Calculated properties

Crystal & Symmetry & Case & Functional & Remark & Result \\
\hline
aqueous cleavage of the Si-N bond of Si(OPO(OH)2)(OH)2-NHSiH3 (a cluster model of nitride in phosphoric acid) by F⁻ & - & with 3 extra explicit water molecules and 1 M etchant, via an associative route & ωB97M-V/SMD//B3LYP-D4 & this method missed its lab check & electronic energy of the pre-reaction complex with respect to the separated reactants -103.0 kJ/mol; TS1 electronic energy relative to infinitely separated reactants (Si-F bond forming, H transferring) -85.7 kJ/mol; electronic energy of the first intermediate (adduct) relative to the separated reactants -121.6 kJ/mol; electronic energy of the second transition state (2 hydrogen transfers) with respect to the isolated reactants -81.9 kJ/mol; Eel(INT2, adduct) − Eel(separated reactants) -137.8 kJ/mol; electronic energy of the third saddle point (Si-N breaking) relative to the separated-reactant limit -119.2 kJ/mol \\
gaseous Ir(O2CH)2 & - & name: bis(formato)iridium & B2GP-PLYP-D3(BJ)//ωB97X-D3(BJ) & not checked against measurements & vertical ionization energy 8.83 eV; IE_ad 8.75 eV; electron affinity (vertical) 1.48 eV \\
LaCu2 & P6/mmm & - & HSE06 hybrid DFT & not checked against measurements & Sharvin conductance per unit area through the (0001) plane 0.489 ×10¹⁵ S/m²; Sharvin conductance per unit area through the (10-10) plane 0.686 ×10¹⁵ S/m²; Sharvin conductance per unit area through the (11-20) plane 0.710 ×10¹⁵ S/m²; Sharvin conductance per unit area through the (10-11) plane 0.639 ×10¹⁵ S/m²; ballistic conductance per area, mean over all planes 0.653 ×10¹⁵ S/m² \\
gas-phase ion-pair formation e⁻ + IrCp(thf) → Ir(thf)⁺ (rearranged) + Cp⁻ + e⁻ & - & thf: tetrahydrofuran & B2GP-PLYP-D3(BJ)//ωB97X-D3(BJ) & not checked against measurements; a ground state's spin is unsure & thermodynamic energy threshold E_thr at 0 K 7.00 eV \\
one N atom replacing one O atom in amorphous In-Zn oxide (In:Zn atomic ratio 5:1) & - & O site, d(In–O) = 2.04, 2.11, 2.15 Å in the defect-free cell & HSE06 hybrid DFT & a learned potential made the glass; not checked against measurements, and a related check on crystals missed; a single hole may be bound too weakly; one site in one model & (+1/0) donor level below the conduction band 0.92 eV; (0/-1) acceptor level below the conduction band 0.24 eV; (+1/0) donor level above the valence band 0.83 eV; (0/-1) acceptor level above the valence band 1.51 eV \\
AlF on the mixed aluminum/iridium-terminated IrAl (110) surface & - & - & optB88-vdW//rev-vdW-DF2 & the same calculation in rev-vdW-DF2 missed its lab check & Ead (negative = bound) -3.09 eV; formation energy relative to Al(s), HF(g) and H2(g) -3.25 eV \\
Al-terminated θ-CuAl2(110) / 4 atomic planes of hcp Ti(0001) / Al-terminated θ-CuAl2(110) junction & - & bottom → top, 1:3:1 surface cells, ε_max = 3.7%, close-packed rows ∥ & PBEsol + Landauer transport & the same calculation in r2SCAN missed its lab check on sharp joins of pure metals; an idealized interface; its magnetic state is unsure & resistance-area product 4.04 fΩ m²; mean electron reflection probability 78.9 %; G/A (Landauer) 0.1954 ×10¹⁵ S/m² \\
the gas-phase abstraction SiH3N(CH3)2 + NH2 → SiH2N(CH3)2 + NH3 & - & - & CCSD(T)//ωB97X-D3(BJ) & the same calculation in ωB97M-V missed its lab check on activation energies & enthalpy barrier at 298 K with respect to the free reactants on the doublet potential energy surface 17.4 kJ/mol \\
elemental silicon & - & germanium–vacancy pair, M_tot = 0 μ_B at q = 0, M_tot = 1 μ_B at q = -1, metastable state at q = -1 & HISS & the spin is unsure; a lower electronic state was found; such values missed their lab check & structural relaxation energy of the q = 0 state from the atomic positions of the q = -1 state 0.27 eV; S (q = 0, from the q = -1 geometry) 20; energy of the effective phonon mode at charge 0, 1D configuration coordinate for the 0/-1 transition 13 meV; structural relaxation energy of the q = -1 state from the atomic positions of the q = 0 state 0.26 eV; S (q = -1, from the q = 0 geometry) 20; energy of the effective phonon mode at charge -1, 1D configuration coordinate for the 0/-1 transition 13 meV \\
pristine Ru(0001) & - & C atom (in C2H5; bonded to 2 H and C, and to 3 Ru of the surface) of the adsorbed product of the step ZnEt2 → ZnEt* + Et*, areal coverage of 0.99 per square nanometer & RPBE ΔSCF on r2SCAN+rVV10 geometries & its lab check passed, but had no case like this; the product may have lower forms & binding energy Eb of the carbon 1s level with respect to the Fermi energy after calibration to one experimental line 284.43 eV \\
YAlSi & Cmcm & r2SCAN-relaxed structure, a < c < b & HSE06 + Boltzmann transport with a constant mean free path & not checked against measurements & [ρ(B) − ρ(0)]/ρ(0) (orbital, B ⊥ J, mean of three axes, Bλ = 100 T nm) 1.2 %; [ρ(B) − ρ(0)]/ρ(0) (orbital, B ⊥ J, mean of three axes, Bλ = 1000 T nm) 38 %; three-axis-averaged longitudinal orbital magnetoresistance at Bλ = 100 T·nm 0.44 %; three-axis-averaged longitudinal orbital magnetoresistance at Bλ = 1000 T·nm 15 % \\
amorphous In-Ga-Zn oxide (In:Ga:Zn = 3:2:1) & - & O vacancy holding one H (charge 0; as H on metal; the missing O was bonded to 2 In, 1 Ga and 1 Zn; nearest metals Ga at 1.9 Å, In at 2.4 Å, Zn at 2.5 Å, In at 2.6 Å and In at 3.6 Å) & LAK on r2SCAN geometries & not checked against measurements; a learned potential made the glass; it may ionize in a larger cell; this form is never the stable one in HSE06 & standard deviation of the full EPR spectrum due to In, Ga and H hyperfine splittings 544.7 mT; rms EPR linewidth ΔB_rms (whole pattern, In, Ga and H hyperfine structure, top-contributing nucleus left out) 9.5 mT; spin-density participation ratio normalised to a cell of about 170 atoms 0.028 \\